Computed values

ordered Ge0.375Si0.625 (space group Cmm2), V_Ge^0 center (next to 1 Ge and 3 Si), 32-atom host supercell, Ge-rich regime by PET-OMat-S (machine-learned potential) → defect formation energy 3.22 eV
Mo2SSeTe2 (space group P3m1), S_Se^0 center (site 1 of 2), 36-atom supercell, referenced to the pure elements by rev-vdW-DF2 → defect formation energy -0.39 eV
LaYO3 (space group P3m1), neutral O vacancy (4-fold site), 30-atom cell, from the pure elements by SevenNet-0 (machine-learned potential) → defect formation energy 6.50 eV
GeO8Ti3 (space group Pm), V_O^0 center (site 4 of 8), 24-atom supercell, referenced to the pure elements by r²SCAN+rVV10 (remark: doubtful: it includes the strain energy of another functional's geometry) → defect formation energy 4.25 eV
CdSeTeZn (space group P3m1), Cd_Te^0 center, 36-atom supercell, referenced to the pure elements by PET-OMat-S (machine-learned potential) → defect formation energy 2.98 eV
gamma-silicon nitride, V_N^0 center, 28-atom host supercell, Si-rich regime by GGA-PBEsol (remark: doubtful: it includes the strain energy of another functional's geometry) → defect formation energy 3.21 eV
Sc3Al2N5 (space group C2/m), neutral N vacancy (site 1 of 3), 30-atom cell, from the pure elements by GGA-PBE (remark: doubtful: it includes the strain energy of another functional's geometry) → defect formation energy 3.87 eV
ordered W0.25Mo0.75S2 (space group P-6m2), W_Mo^0 center (site 1 of 2), 48-atom supercell, referenced to the pure elements by rVV10 → defect formation energy 0.19 eV
orthorhombic chromium monoboride, H_i^0 center, 24-atom host supercell, Cr-rich regime by GGA-PBEsol → defect formation energy 0.92 eV
ordered Hf0.25Ti0.75O2 (space group Immm), V_O^0 center (site 1 of 3), 36-atom supercell, referenced to the pure elements by GGA-PBE → defect formation energy 5.32 eV
PdSeS (space group Pca21), neutral Pd vacancy, 24-atom cell, from the pure elements by DFT-LDA (remark: doubtful: it includes the strain energy of another functional's geometry) → defect formation energy 1.72 eV
scheelite-type silver perrhenate, V_Ag^0 center, 24-atom supercell, referenced to the pure elements by SevenNet-0 (machine-learned potential) → defect formation energy 0.73 eV
lithium aluminide (space group R-3m), V_Al^0 center, Li-rich chemical potentials, 32 atoms per supercell, biaxial ε_∥ = +2% in (111) by SevenNet-l3i5 (machine-learned potential) → defect formation energy 0.40 eV
WMoSe2S2 (space group P-6m2), neutral S-on-W antisite, 24-atom cell, from the pure elements by DFT-LDA (remark: doubtful: it includes the strain energy of another functional's geometry) → defect formation energy 5.06 eV
GaBP2 (space group R3m), neutral Ga vacancy, 28-atom cell, from the pure elements by SevenNet-l3i5+D3(BJ) (machine-learned potential) → defect formation energy 0.06 eV
Al2As2BaSr (space group Pm), V_Sr^0 center, 24-atom supercell, referenced to the pure elements by GGA-PBEsol (remark: doubtful) → defect formation energy 2.58 eV